Calculations on a 2D form of SnGePI (Pmn2₁) (number of layers: 2) with rev-vdW-DF2 (remark: doubtful: the k-points may have missed a band edge, or a crossing of bands) yield a theoretical minimum direct band gap of 1.062 eV.
With PBE, we obtain for the (112̄0) surface plane of indium nitride (film thickness 5.3 Å) a theoretical minimum direct band gap of 0.417 eV. As measured, bulk InN (P63mc) has a band gap of 0.7 eV (approximate).
With BLYP, we obtain for the (112̄0) surface plane of rhombohedral aluminum carbide (film thickness 6.7 Å) a theoretical minimum direct band gap of 1.761 eV.
With r2SCAN, we obtain for the (001) surface of AgReO4 (I41/a) (5.8 Å film) a theoretical minimum direct band gap of 2.391 eV.
With PBEsol, we obtain for the (112̄0) surface plane of Ga₂NP (P3m1) (film thickness 3.5 Å) a theoretical minimum direct band gap of 2.249 eV.
Calculations on the (11-20) surface of ZnGeN2 (R3m) (8.0 Å film) with PBE yield a theoretical minimum direct band gap of 0.447 eV. Experimentally, bulk ZnGeN2 (Pna21) has a band gap of 3.2 eV.
With PBEsol+D3(BJ), we obtain for the (101̄0) surface plane of PbCa₂F₆ (P3̄m1) (film thickness 6.8 Å) a theoretical minimum direct band gap of 5.041 eV.
With r2SCAN+rVV10, we obtain for a sheet of SnSSe (P63mc) (1 layer) a theoretical minimum direct band gap of 1.676 eV.
With LDA, we obtain for the (110) surface plane of cadmium oxide (F4̄3m) (film thickness 5.4 Å) a theoretical minimum direct band gap of 0.775 eV. Measurements on CdO (Fm-3m) find a smallest direct gap of 2.22 eV (polycrystal, optical, degenerate n-type, annealed at 800 C, Burstein shifted, photocurrent spectroscopy).
Calculations on the (110) surface of chalcopyrite MgSnAs2 (I-42d) (4.3 Å film) with HSE06@PBE yield a theoretical minimum direct band gap of 1.962 eV.
Calculations on the (001) surface plane of anticotunnite sodium sulfide (film thickness 12.5 Å) with HSE06@PBE yield a theoretical minimum direct band gap of 2.880 eV.
With HSE06@PBE, we obtain for the (112̄0) surface plane of gallium nitride (R3̄m) (film thickness 9.4 Å) a theoretical minimum direct band gap of 1.378 eV. In experiments on bulk GaN (P63mc), the band gap is 3.39 eV (300 K).